Calculated properties

formula  space group  system  functional  remark  result
α-cristobalite SiO2(101) with 4.9 single silanols per nm²  -  etch step (*O)SiCl3 + HCl(g) + H2O(g) → *OH + H2O(g) + SiCl4(g) (HCl breaking the last Si-O back bond, with H2O as the proton's relay; once the site has reacted with 2 HCl), 1.63 nm² cell  rev-vdW-DF2//r2SCAN+rVV10  r2SCAN+rVV10 missed its lab check on barriers; a higher saddle may lie on the way; the saddle covers only a later part of the step; the saddle covers only part of the step  barrier height relative to the separated reactants 0.70 eV; ΔE‡_rev (adsorbed products → TS) 1.27 eV
(EtCp)2Ni/N2H4 thermal ALD process for Ni on a Ni(111) surface  -  doses: 10 Pa for 2 s then 100 Pa for 10 s, with 5 s purges  a mean-field microkinetic model on rev-vdW-DF2 (worse than guessing on published processes)  this model missed its lab check; the model has no sink for the precursor's carbon, so any that stays limits growth; saturation is unsure, as dense layers rebuild the surface; self-limited growth  net growth per cycle (GPC) of Ni at 400 °C 1.8 atoms/nm²
gaseous Co(NH2)(cod)  -  name: amido(1,5-cyclooctadiene)cobalt  G0W0@ωB97X-D3(BJ)//ωB97X-D3(BJ)  not checked against measurements  electron binding energy of occupied level 19, numbered downward from the highest with degenerate levels taken together 12.0 eV; electron binding energy of occupied level 20, numbered downward from the highest with degenerate levels taken together 12.3 eV; electron binding energy of occupied level 21, numbered downward from the highest with degenerate levels taken together 12.5 eV; electron binding energy of occupied level 22, numbered downward from the highest with degenerate levels taken together 12.8 eV; electron binding energy of occupied level 23, numbered downward from the highest with degenerate levels taken together 13.1 eV; electron binding energy of occupied level 24, numbered downward from the highest with degenerate levels taken together 13.1 eV
beta-Ga2O3  C2/m  P on O's site, on the O site with 3 Ga neighbours at a mean 1.91 Å, net spin 1 μB at charge 0 and 0 μB at charge -1  HSE06 + one-dimensional multiphonon theory  one charge is never the lowest (negative U); depends on where the coupling is taken; such values missed their lab check badly, and real capture can be far faster  direct multiphonon electron capture cross-section at 300 K, charge state 0 1.8e-15 cm²; direct multiphonon electron capture cross-section at 150 K, charge state 0 2.2e-15 cm²; direct multiphonon electron capture cross-section at 450 K, charge state 0 1.6e-15 cm²; direct multiphonon electron capture coefficient at 300 K for the defect in charge state 0 4.1e-08 cm³/s; apparent activation energy for thermally activated electron capture, from σ_n(T) near 300 K, capture at charge 0 -0.01 eV